Computed values

ωB97M-V/SMD//B3LYP-D4 run on aqueous cleavage of the Si-O bond of Si(OH)3-OSO2OH (a cluster model of SiO2 in sulfuric acid) by OH⁻, 3 further explicit waters, etchant at 1 mol/L, associative path (remark: this method missed its lab check) finished: electronic energy of the reactant complex relative to the separated reactants = -213.2 kJ/mol, electronic energy of the first transition state relative to the separated reactants (Si-O forms) = -184.0 kJ/mol, electronic energy of the intermediate relative to the separated reactants (adduct) = -202.8 kJ/mol, electronic energy of the second transition state relative to the separated reactants (Si-O breaks and 2 H transfers) = -183.3 kJ/mol, electronic energy of the product complex relative to the separated reactants = -229.1 kJ/mol
r²SCAN ΔSCF on r²SCAN+rVV10 geometries run on hydroxylated m-HfO₂(1̄11) with 2.3 terminal OH, 2.3 bridging OH and 2.3 H₂O per nm², surface O atom (bonded to 3 Hf; 2.2 Å below the surface's top heavy atom; one of 6 alike) (remark: its lab check passed, but had no case like this) finished: core-level O 1s binding energy (from the vacuum level, calibrated to one measured line) = 534.28 eV, core-level O 1s binding-energy shift (relative to the substrate's own line) = -0.46 eV, initial-state part of the O 1s shift (relative to the substrate's own line) = -0.58 eV, final-state (screening) part of the O 1s shift (relative to the substrate's own line) = 0.12 eV
r²SCAN+rVV10 run on clean NiSi(010) (Pnma setting, b the shortest axis), surface Si atom (bonded to 4 Ni, and to Si of the adsorbate; 0.1 Å above the adsorbate-free surface's top heavy atom) beside reacted SiH(NMe2)3 (split into C6H18N3Si (on Si) and H (on Ni)), coverage 0.89 per nm² (remark: the thin slab distorts; the surface is metastable, as it has a lower form; other products may be lower) finished: shortest bond length Si-Ni = 2.27 Å, longest bond length Si-Ni = 2.35 Å, bond length Si-Si (to the adsorbate) = 2.37 Å
optB88-vdW//rev-vdW-DF2 run on reaction Ti(CH3CH(CH3)OH)(CH3CH(CH3)O)3N* → Ti(CH3CH(CH3)O)3N* + CH3CH(CH3)OH* on N/Ti-terminated TiN(100) (remark: this method puts whole depositions too far uphill) finished: reaction energy (each species adsorbed separately) = 0.15 eV
rev-vdW-DF2//r²SCAN+rVV10 run on H-covered AlN(000-1), reaction Mg(C5H5)2(g) + H* → MgC5H5* + C5H6(g) (exchange with a surface group; the molecule's C atom bonds to the surface group's H atom, and the rest of the molecule stays on the surface) at a surface N atom, H on three top atoms in four, 1.00 nm² cell (remark: not checked against measurements; crowded by its periodic images; includes a rearrangement after desorption) finished: overall barrier (largest rise from any state to a later one, desorption included) = 1.34 eV
HSE06 hybrid DFT run on rutile magnesium fluoride, S_F defect (remark: a lower state may be missing; a charge may not be stable; an unsure finite-size correction; the carriers may be the host's own; the host's gap may be too narrow; not checked against measurements) finished: transition level above valence band (+5/+4) = 0.09 eV, transition level below conduction band (+5/+4) = 9.37 eV
r²SCAN+rVV10 on rescaled r²SCAN geometries run on tantalum [Im3̄m], H–vacancy complex, H next to 5 Ta, including the vacancy's formation, H taken from H2 gas (remark: not checked against measurements) finished: solution energy (without zero-point energy) = 2.37 eV, solution energy (with zero-point energy from r2SCAN) = 2.38 eV
HSE06 on r²SCAN geometries run on amorphous indium zinc oxide with an atomic In:Zn ratio of 1:3, O atom (bonded to 2 In and 1 Zn; to 3 In and 1 Zn without the defect; 1.55 Å from the defect) at interstitial H (charge +1; as a hydroxyl; nearest metals Zn at 2.4 Å, Zn at 2.5 Å, Zn at 2.5 Å, Zn at 2.5 Å and In at 2.6 Å) (remark: such values missed their lab check; a learned potential made the glass) finished: quadrupole coupling C_Q of ¹⁷O = 3.56 MHz